Calculated properties

rev-vdW-DF2 predicts that the reaction MoOCl4* → MoOCl3* + Cl* on Si-terminated tetragonal MoSi2(112) precovered with 5.6 I per nm² (1.24 nm² cell) (remark: this method missed its lab check on clean surfaces' barriers; the surface itself rearranges; the layer rearranges into a higher form than its reference, and a lower one may exist; the search may have missed a lower arrangement of the layer; any barrier to entering the layer is left out) has a transition-state energy relative to the gas-phase reactant of -1.08 eV. rev-vdW-DF2 predicts that CH3NH2 on Si-terminated Mo5Si3(110) (remark: this method missed its lab check) has an adsorption energy (negative values indicate binding) of -1.09 eV and a formation energy referenced to gas-phase CH4, NH3 and H2 of -0.05 eV. binary-encounter-Bethe (BEB) theory on G0W0 levels//ωB97X-D3(BJ) predicts that gaseous Zr(NMe2)2(OH)2 (name: bis(dimethylamido)dihydroxozirconium) (remark: not checked against measurements) has a total electron-impact ionization cross section at the peak of 26.9 Å² and a peak position of the electron-impact ionization cross section of 76 eV. rev-vdW-DF2 predicts that adsorbed CH3CH(CH3)OH on Ru(0001) with preadsorbed CH3 at 5.9 per nm² (surface cell area 1.02 nm²) has a net Bader charge of the adsorbate of -0.02 e, a change in surface work function after adsorption of -0.19 eV and a highest-frequency harmonic mode of the adsorbate of 3376 cm⁻¹. rev-vdW-DF2 predicts that Rh(cyclo[CCH2CH2CHCHCH2CH2CH])(C5H5) at Rh(100) (remark: an adsorbate's ring lies on the surface, and has nearly left its metal) has a shortest adsorbate-surface Rh-Rh bond length of 2.63 Å, a d_min(C–Rh), adsorbate C to surface Rh of 2.04 Å, a d_min(H–Rh), adsorbate H to surface Rh of 1.95 Å, a longest carbon-carbon bond length in the adsorbate of 1.55 Å, a longest Rh-C bond length in the adsorbate of 2.52 Å and a C–H bond length in the adsorbate of 1.14 Å. DFT-PBEsol gives the band of the bend of OH bonded to two Hf (the higher in wavenumber of 2 such; 2 modes per cell) at the reacting site before the step O-H* + Si2Cl6 → O-Si(SiCl3)Cl2* + HCl (SiCl3 = trichlorosilyl) on hydroxylated m-HfO2(-111) (2.3 terminal OH and 2.3 μ-OH per nm²) (cell area 1.3 nm²) (remark: not checked against measurements) an out-of-plane IR intensity per cell of 0.7 km/mol. r2SCAN+rVV10 gives a loss peak (mostly the O-H stretch of weakly hydrogen-bonded OH bonded to two Zn) in the infrared difference spectrum (after less before, reacting groups only, field normal to the surface, 20 cm-1 line width) of the step O-HfCl3* + H2O → O-HfCl2(OH)* + HCl (earlier: HfCl4 binds at O-H and loses Cl as HCl) on OH-terminated amorphous InGaZnO4 (6.9 OH nm⁻²) (cell area 1.2 nm²) (remark: such values missed their lab check in r2SCAN+rVV10; one small patch, and a learned potential made the glass; other bonds also changed, which the equation doesn't show; the product may have lower forms) a harmonic normal-mode frequency of 3725 cm⁻¹. ωB97M-V//r2SCAN+rVV10 predicts that the reaction PH3(g) → PH2* + H* (dissociative adsorption; PH2 goes to the Ga atom and H to the As atom) at two bonded surface atoms (bare Ga and bare As) on clean GaAs(110), strained by +1.5% in its plane (1.39 nm² cell) (remark: r2SCAN+rVV10 missed its lab check on barriers) has an activation energy from the adsorbed state of 1.63 eV, an E_TS − E(separated reactants) of 0.85 eV and a ΔE‡_rev of 1.44 eV. r2SCAN+rVV10 gives Ti₁ on H-passivated diamond(111) (one H per top C atom) a nearest-neighbor H distance at the lowest-energy site of 2.41 Å, a vertical adatom height in the most favourable adsorption site, referenced to the clean surface's outermost atom of 2.24 Å, a Bader charge at the preferred adsorption site of 0.10 e and an unsigned Hirshfeld spin moment of the adatom in its ground-state adsorption site of 3.69 μB. BEEF-vdW on rev-vdW-DF2 geometries predicts that an ordered monolayer of the carboxylic acid C12H22O2 (R-COOH → RCOO* + ½ H2, R = undec-10-enyl) on (111) face of bare platinum (surface density 3.75 molecules per nm², 1 in each cell) (remark: this kind of calculation missed its lab check; such changes were mostly too negative) has a Φ_coated − Φ_uncoated of -1.50 eV. HSE06 on r2SCAN+rVV10 geometries gives layered hexagonal (held flat) AlN with Be on 12.5% of the cation sites and Hf on 12.5% of the cation sites (stress-free, one quasi-random Al36Be6Hf6N48 cell) (remark: not checked against measurements) a ΔE_v relative to wurtzite (anion alignment) of 1.22 eV and an E_CBM − E_CBM(wurtzite), aligned at the anions of 0.21 eV. rev-vdW-DF2 predicts that the reaction Ni(iPr-dad)2(g) + Si2H6(g) → NiSi2(s) + 2 iPr-dad(g) + 3 H2(g) (iPr-dad: 1,4-diisopropyl-1,4-diazabutadiene) (remark: this method missed its lab check, putting depositions too far uphill) has a ZPE-uncorrected reaction energy (electronic energies only) of -0.71 eV, a Δ_rG at 200 °C, p_i = 1 bar for every gas of -2.86 eV, a Δ_rG at 300 °C, p_i = 1 bar for every gas of -3.26 eV and a Δ_rG at 400 °C, p_i = 1 bar for every gas of -3.67 eV. DFT-r2SCAN gives an O atom (bonded to 1 In, 1 Ga and 1 Zn; 3.52 Å from the defect) at interstitial H (charge -1; as a hydroxyl; nearest metals In at 2.7 Å, In at 2.7 Å, In at 2.7 Å, In at 2.8 Å and Ga at 3.1 Å) in amorphous indium gallium zinc oxide with an atomic ratio of In:Ga:Zn = 3:1:1 (remark: such values missed their lab check; a learned potential made the glass; metals trap two of the electrons, and in HSE06 such forms are almost never as stable as charge +1; includes a lasting rearrangement of the glass) a ¹⁷O C_Q of 4.47 MHz and a quadrupole asymmetry parameter η of 0.67. LAK on r2SCAN+rVV10 geometries gives hexagonal 2H-MoS2 (P63/mmc) with Mo sites 4.17% occupied by Re (7.7×10²⁰ dopants/cm³) (ordered uncharged dopants in a bulk layered crystal, r2SCAN+rVV10-optimized lattice of the undoped material, spin-orbit effects ignored) (remark: the same calculation in HSE06 missed its lab check) a theoretical energy gap change of the dopant-free host with an equal number of excess electrons in a homogeneous neutralizing background of -0.002 eV. HISS gives Cr replacing Ti in rutile TiO2 in P42/mnm (total magnetic moment 2 μB for q = 0 and 3 μB for q = -1) (remark: depends on the cell's size; such barriers missed their lab check, and real ones can be far lower) an electron capture barrier E_b (classical, CCD, initial charge state q = 0) of 0.60 eV and a Marcus barrier height for electron trapping at the defect with charge 0 of 0.81 eV. RPBE ΔSCF on r2SCAN+rVV10 geometries gives a surface Mo atom (bonded to 10 Mo, and to Cl of the adsorbate; level with the adsorbate-free surface's top heavy atom; one of 6 alike) beside intact adsorbed WCl5 on bare Mo(110) (coverage 0.89 per nm²) (remark: its lab check passed, but had no case like this; at best metastable, as a reacted form is lower) a Mo 3d5/2 core-level binding energy (CLBE, Fermi-level reference, aligned to one measured peak) of 227.70 eV and a XPS chemical shift of Mo 3d5/2 from the substrate component of -0.20 eV. RPBE ΔSCF on r2SCAN+rVV10 geometries predicts that a C atom (in C4F4; bonded to C, and to 3 Al of the surface) of reacted hexafluorobutadiene (split into 2 × F (on Al) and C4F4 (on Al)) on clean (111) surface of aluminum (at a coverage of 0.91/nm²) (remark: its lab check passed, but had no case like this; other products may be lower) has a C 1s core-level binding energy (CLBE, Fermi-level reference, aligned to one measured peak) of 282.46 eV. DFT-PBEsol predicts that C transport along the Σ5 (001) twist grain boundary in fcc Ir (remark: the same calculation in r2SCAN missed its lab check) has a relative stability of substitutional C (energy above the lowest-energy C state there) of 0.61 eV and an interstitial carbon energy relative to the most stable carbon state there of 0.00 eV. DFT-PBEsol predicts that the band of the bend of OH bonded to Si (mixed with the antisymmetric Si-O stretch of O bonded to two Si; the lower in wavenumber of 2 such; one mode per cell) at the reacting site before the step O-H* + O-SiMe2(NMe2)* → (O)2SiMe2* + HNMe2 (earlier: SiMe2(NMe2)2 binds at O-H and loses NMe2 as HNMe2) on OH-terminated amorphous SiO2 (4.1 OH nm⁻²) (cell area 1.5 nm²) (remark: not checked against measurements; one small patch, and a learned potential made the glass) has an out-of-plane IR intensity per cell of 53 km/mol. RPBE//r2SCAN+rVV10 gives the ligand transfer F* + HI → I* + HF, which hands I to a top Al atom (originally bonded to 2 O and 2 F) on fluorinated α-Al2O3 (0001) surface with an F coverage of 10.2 nm⁻² (1.37 nm² surface cell) (remark: not checked against measurements; the starting site has a lower form) an energy of adsorption before the reaction step (negative if bound) of 0.25 eV, a ΔE_r from isolated reactants to desorbed products of 0.38 eV, a reaction energy from the separated reactants to the adsorbed products, before desorption of 0.63 eV and a desorption energy of the product molecule of -0.25 eV. r2SCAN on HSE06 geometries predicts that Ti replacing Al paired with Y replacing Al in wurtzite AlN (charge -1, spin 1, about Cs symmetry, nucleus: Al with 4 N at 1.83 to 1.91 Å, 3.17 Å from the atom with the most spin, mean of 2 alike) (remark: the isotropic part lacks core polarization) has a ²⁷Al isotropic hyperfine coupling constant of 6.42 MHz and a ²⁷Al dipolar hyperfine coupling b (A_∥ = a_iso + 2b) of 0.57 MHz. LAK on r2SCAN geometries predicts that an O atom (bonded to 1 In and 2 Ga; 2.79 Å from the defect) at an O vacancy holding one H (charge +1; as H on metal; the missing O was bonded to 3 Ga; nearest metals Ga at 1.9 Å, Ga at 1.9 Å, Ga at 2.6 Å, In at 3.2 Å and Ga at 3.3 Å) in a-InGaO (In:Ga = 1:2) (remark: such values missed their lab check; a learned potential made the glass) has a ¹⁷O C_Q of 5.14 MHz. BEEF-vdW on rev-vdW-DF2 geometries gives an ordered monolayer of the phosphonic acid C10H6F17O3P (R-PO(OH)2 → RPO3* + H2, R = 1H,1H,2H,2H-perfluorodecyl) on (0001) face of bare cobalt (surface density 3.17 molecules per nm², 1 in each cell) (remark: this kind of calculation missed its lab check; such changes were mostly too negative) a Φ_coated − Φ_uncoated of 0.15 eV. rev-vdW-DF2 gives a bilayer heterojunction with a ZrS2 top layer and a polar CuBiP2S6 bottom layer (√3×√3 ZrS2 on the Cu-free side of the 1×1 polar layer, rotated 30°, polar layer strained to match and polarized away from the interface) (remark: not checked against measurements) a VBM energy difference ΔE_VBM (ZrS2 minus polar layer) of -0.146 eV, a valence-band maximum (VBM) energy of ZrS2 aligned to the vacuum beneath the polar layer of -6.256 eV and an E_C of ZrS2 relative to E_vac on the polar-layer side of the stack of -5.127 eV.